Simulation summary

Compound	Space group	Method	Remark	Result
TiNbAl2	Fm-3m	optB88-vdW	doubtful: it includes the strain energy of another functional's geometry	formation enthalpy -0.1 eV/atom
TaTiC	Pmmn	PET-MAD-S 1.6 (machine-learned potential)	-	average volume per atom 13 A^3/atom
AlNiCu	Imma	PET-OMat-S (machine-learned potential)	-	Hill shear modulus 54.50 GPa; polycrystalline Young's modulus (Hill) 145.1 GPa; ν (Hill average) 0.331; aggregate compressional wave velocity V_P 5.750 km/s; polycrystalline transverse sound velocity 2.889 km/s; Debye temperature from elastic wave velocities 414.0 K
In6GaP4As3	R3m	GW (G0W0 from r2SCAN)	-	theoretical lowest direct bandgap 0.864 eV
Al2NP	Pmc21	DFT-LDA	-	theoretical band gap 0.6 eV
Si2STeSe2	Cm	r2SCAN+D3(BJ)	-	max. Γ phonon freq. (computed cell) 547.1 cm^-1; alloy formation enthalpy from the Cm parent compounds Si2SSe3 and Si2STe3 10.05 meV atom⁻¹
Li2CdSnTe3Se	Cm	HISS+SOC	-	theoretical lowest direct bandgap 1.652 eV
ordered In0.5Ga0.5Sb	Pmc21	r2SCAN meta-GGA	-	average volume per atom 32 A^3/atom